{"compound": "rupture of the Al–O bond of Al(OH)2(H2O)-OAl(OH)2(H2O) (a molecular model of Al2O3) on attack by acetic acid in water", "system": "3 further explicit waters, etchant at 1 mol/L, a path on which the metal first binds the new group", "method": "ωB97M-V/C-PCM//B3LYP-D4", "remark": "this method missed its lab check; includes the metal's uptake of water; the metal may hold too few waters; forms with a further bridge, which can be much lower, were left out", "Gibbs energy change ΔG for forming the prereaction complex from the separated reactants at 25 °C [kJ/mol]": -35.9, "G_rel of the 1st TS (forming Al–O bond, 25 °C, zero at separated reactants) [kJ/mol]": -10.7, "G_rel of the intermediate after coordination of a new non-water ligand to the metal and before bond cleavage (25 °C, reference: separated reactants) [kJ/mol]": -55.4, "Gibbs energy of the Al–O cleavage transition state (TS2) at 25 °C measured from the reactants at infinite separation [kJ/mol]": 2.5, "relative free energy of the product complex (PC) at 25 °C, with the sum of the isolated reactants set to zero [kJ/mol]": -36.2}
{"compound": "CTa2", "space_group": "P-3m1", "system": "vacancy-mediated migration of palladium, on Ta's site, paired with a vacancy of Ta", "method": "r²SCAN", "Pd magnetic moment in the lowest-energy configuration [μB]": 0, "defect relaxation volume in the ground state [Å³]": -3.7, "shortest Pd–C interatomic distance in the most stable configuration [angstrom]": 2.28, "shortest Pd–Ta interatomic distance in the most stable configuration [angstrom]": 2.96}
{"compound": "Si3Ge:O (P-4m2, [O] = 7.5×10²⁰ cm⁻³, 2.08% of Si sites)", "system": "ordered alloy, periodic array of neutral dopants, site beside 2 Si and 2 Ge, at the undoped r2SCAN lattice, site symmetry mm2, no spin-orbit coupling", "method": "LAK on r²SCAN geometries", "remark": "not checked against measurements", "energy of the conduction valley at 0.33 of the way from Γ to Z relative to the band edge in the undoped host [eV]": 0.156}
{"compound": "amorphous InGaZnO_x (In/Ga/Zn molar ratio 1/1/2)", "system": "O atom (bonded to 2 In and 2 Zn at 1.97 to 2.17 Å), defect-free, quenched sample 7", "method": "r²SCAN with semicore states", "remark": "such values missed their lab check; a learned potential made the glass; the sign means little, as η is near 1", "oxygen-17 quadrupolar coupling C_Q [MHz]": -1.55}
{"compound": "(0001)-oriented wurtzite Al0.67Sc0.33N sandwiched between bottom Pt(111) and top Au(111) in short circuit", "system": "8 cation planes thick, ordered alloy with zigzag chains of the rarer cation, fcc Pt and fcc Au strained to fit the film, abrupt single-domain model, at the top electrode", "method": "RPBE on r²SCAN+rVV10 geometries", "remark": "the same calculation in r2SCAN+rVV10 missed its lab check; includes any change in the interface's bonding", "change in electron barrier height on polarisation reversal (pointing away from the electrode minus towards it) [eV]": 0.79}
{"compound": "HfSiO4 in non-crystalline form", "system": "reaction Si-O + CH3OH → Si-OCH3 + H-O of one molecule with one Si-O bond, at one 1.66 Å bond picked as typical, with the attacked Si bonded to 4 O, and the leaving O to 1 Si and 2 Hf at angles of 100° and 101° to the bond", "method": "PBE0-D3(BJ) on r²SCAN+rVV10 geometries", "remark": "barely checked against measurements; a learned potential made the glass; other bonds change too; probably about 0.2 eV too low, to judge by coupled cluster on molecules; the search is unsure in glasses with a metal; the highest of 2 saddles; includes the molecule's move from another atom, where it may react more easily; a higher saddle may lie on the way", "E_act with respect to the molecule's most favorable state next to the bond [eV]": 2.11}
{"compound": "YAG (Al5O12Y3)", "system": "iron interstitial, in the growth that favours it most, with chemical potentials relative to the elements of 0 eV for Fe", "method": "r²SCAN with HSE06 band edges", "remark": "a lower state may be missing; the defect may not keep this charge in a larger cell; an unsure finite-size correction; not checked against measurements", "formation energy at the VBM for charge state +5 [eV]": -4.89}
{"compound": "monoclinic ZrO2", "space_group": "P21/c", "system": "Se on O's site, charge -1, spin 1/2, on the O site with 3 Zr at a mean 2.09 Å, about C1 symmetry, nucleus: Zr with 6 O at 2.14 to 2.27 Å and 1 Se at 2.49 Å, with the most spin", "method": "r²SCAN on HSE06 geometries", "remark": "not checked against measurements", "⁹¹Zr quadrupole coupling constant C_Q [MHz]": -25.4}